First-principles data

* SnSi₃O₈ (C2), point defect Va_O (q = 0) (site 2 of 4), supercell of 24 atoms: PBE0@PBE calculated maximum gap around the Fermi energy 5.487 eV, calculated E_gap (HOMO-LUMO) 5.487 eV
* KAlMo2O8 (P-3m1), (10-10) surface, 9.7 Å film: LDA (remark: doubtful: it includes the strain energy of another functional's geometry) γ_surf 2.16 J/m²
* zinc monoselenide (ZnSe), (110) surface plane, slab thickness = 14.2 Å: HSE06@PBE VBM depth below vacuum 6.37 eV; vs lab value: ionisation energy 6.82 eV ((110) face, photothreshold)
* InGa₂PAs₂ (P3m1), point defect Si_Ga (next to 1 As and 3 P), 12.5% Si doping: PBE (remark: doubtful) total spin moment per cell 0.328 μ_B, maximum local spin moment 0.036 μ_B
* GeSi5N8 (Pm), Sb substituting for Si (site 5 of 5), 20% Sb: PBE (remark: doubtful: the moment doesn't fit the electron count, so bands are partly filled on this k-mesh) total spin moment per cell 0.777 μ_B, maximum local spin moment 0.198 μ_B
* MgB₂TiO₆ (R3̄), point defect Mg_Ti (q = 0), vs. pure elements, 40 atoms/cell: vdW-DF-C09 (remark: doubtful: it includes the strain energy of another functional's geometry) ΔEf 6.19 eV
* ZnCdSSe (Pm): r2SCAN (remark: doubtful: it includes the strain energy of another functional's geometry) ΔH_mix relative to Zn₂SSe (R3m) and Cd₂SSe (R3m) 16.84 meV atom⁻¹
* HfGeSi₄N₈ (I4̄): GFN1-xTB (tight binding) cell volume per atom 11.3 Å³/atom
* orthorhombic tungsten(IV) telluride, 2D form, thickness of 3 layers: rev-vdW-DF2 electronic DOS in a window of about ±0.2 eV centered on the Fermi energy 0.201 states/eV per atom
* Ga₂AlP₃ (Cm), point defect Se_P (next to 1 Al and 3 Ga), substituted fraction x = 1/15: PBE substitution energy E_sub 0.77 eV
* CdHg2SeTe2 (P3m1), (11-20) surface, 9.2 Å film: LDA VBM depth below vacuum 5.30 eV
* Ti₃CN₂(001) (Immm), slab thickness = 18.0 Å: WC calculated band gap 0.00 eV
* GeSiO4 (P21/c), neutral Si-on-Ge antisite, 36-atom cell, from the pure elements: SevenNet-0+D3(BJ) (machine-learned potential) ΔEf -2.96 eV
* Ga₄PAs₃(112̄0) (R3m), slab thickness = 4.0 Å: PBE EA 3.69 eV
* NiFe (Cmmm), (010) surface, 5.4 Å film: PBE γ_surf 2.28 J/m²
* zirconium pentatelluride (ZrTe₅) (Cmcm): MACE-MPA-0+D3(BJ) (machine-learned potential) formation energy per atom -0.48 eV per atom